First-principles data

clean diamond(001)-2×1, neutral Si atom on C's site, 1.01 nm² cell; r2SCAN+rVV10 (remark: this method missed its lab check); ΔE(9→2), negative when favorable: -2.49 eV; E_seg(9→4), inter-row site, negative = favourable: -1.43 eV; E_seg, 9th → 6th layer (negative if favorable): -0.06 eV